Simulation summary

Compound; Space group; Method; Result
Pd3V2S8; P-3m1, no. 164; r2SCAN+rVV10; "stiffness coefficient c11 36.6 GPa; stiffness coefficient c12 15.4 GPa; stiffness coefficient c13 15.6 GPa; stiffness coefficient c33 24.8 GPa; stiffness coefficient c44 12.0 GPa; stiffness coefficient c14 1.1 GPa"
Ti4PdBi2; I4/mcm, no. 140; r²SCAN; "stiffness coefficient c11 136 GPa; stiffness coefficient c12 38.9 GPa; stiffness coefficient c13 58.5 GPa; stiffness coefficient c33 191 GPa; stiffness coefficient c44 39.5 GPa; stiffness coefficient c66 37.6 GPa"
PaOBr3; C2/m, no. 12; r2SCAN+rVV10; "stiffness coefficient c44 5.6 GPa; stiffness coefficient c55 8.6 GPa; stiffness coefficient c66 5.1 GPa; stiffness coefficient c15 1.1 GPa; stiffness coefficient c25 0.3 GPa; stiffness coefficient c35 -1.2 GPa"
RbGa3S5; P21/c, no. 14; r2SCAN+rVV10; stiffness coefficient c46 2.9 GPa
CuGaMo2O8; C2/c; r²SCAN; "stiffness coefficient c11 250 GPa; stiffness coefficient c12 115 GPa; stiffness coefficient c13 128 GPa; stiffness coefficient c22 225 GPa; stiffness coefficient c23 125 GPa; stiffness coefficient c33 303 GPa"
Au2InSb; Pm; r²SCAN; stiffness coefficient c46 -2.9 GPa
ZrTa5Nb4; P4/mmm, no. 123; r²SCAN; "stiffness coefficient c11 256 GPa; stiffness coefficient c12 125 GPa; stiffness coefficient c13 138 GPa; stiffness coefficient c33 237 GPa; stiffness coefficient c44 41.5 GPa; stiffness coefficient c66 47.4 GPa"
NaMg3(HPO4)2(PO4); C2/c, no. 15; r²SCAN; stiffness coefficient c46 9.5 GPa
YZr; Pbcm, no. 57; r²SCAN; "stiffness coefficient c44 27.9 GPa; stiffness coefficient c55 35.9 GPa; stiffness coefficient c66 33.4 GPa"
Y3CSb; Cmcm, no. 63; r²SCAN; "stiffness coefficient c11 141 GPa; stiffness coefficient c12 46.1 GPa; stiffness coefficient c13 53.7 GPa; stiffness coefficient c22 104 GPa; stiffness coefficient c23 62.9 GPa; stiffness coefficient c33 170 GPa"
CoGaRhO4; P4122, no. 91; r2SCAN+U; "stiffness coefficient c11 305 GPa; stiffness coefficient c12 129 GPa; stiffness coefficient c13 162 GPa; stiffness coefficient c33 267 GPa; stiffness coefficient c44 87.9 GPa; stiffness coefficient c66 53.8 GPa"
CaV2TeO8; C2/m, no. 12; r²SCAN; "stiffness coefficient c11 68.3 GPa; stiffness coefficient c12 45.1 GPa; stiffness coefficient c13 28.7 GPa; stiffness coefficient c22 165 GPa; stiffness coefficient c23 61.1 GPa; stiffness coefficient c33 105 GPa"
V5W5Si6; Amm2, no. 38; r²SCAN; "stiffness coefficient c11 450 GPa; stiffness coefficient c12 125 GPa; stiffness coefficient c13 135 GPa; stiffness coefficient c22 462 GPa; stiffness coefficient c23 162 GPa; stiffness coefficient c33 481 GPa"
Zr2RhGe2; P4/mbm, no. 127; r²SCAN; "stiffness coefficient c11 268 GPa; stiffness coefficient c12 112 GPa; stiffness coefficient c13 114 GPa; stiffness coefficient c33 232 GPa; stiffness coefficient c44 106 GPa; stiffness coefficient c66 106 GPa"
Zn4MnSe5; Cm, no. 8; r²SCAN; stiffness coefficient c46 7.5 GPa
Ba3NbF10; Cmcm, no. 63; r²SCAN; "stiffness coefficient c44 30.7 GPa; stiffness coefficient c55 29.6 GPa; stiffness coefficient c66 30.2 GPa"